[r²SCAN] a regular Si-Si bond with added 2 H near the interface of SiO2 on Si(001), 0.2 Å into the amorphous SiO2 from interface 2 (remark: one site in one model; one charge is only metastable; the passivant doesn't stay bonded at the defect; the same calculation in HSE06 missed its lab check): (+2/0) charge transition level above the Si VBM = -0.90 eV